Task: estimate the r2SCAN meta-GGA result for a (001) slab of FeSi-type CoGe (9.3-Å-thick slab).
Answer: magnetization M 0.3 μ_B/atom